Crystal; Space group; Method; Formation energy [eV per atom]
C18H10Cl2O2S2; P-1; r2SCAN+rVV10; -0.1
InRu2P; Cmcm; r²SCAN; -0.4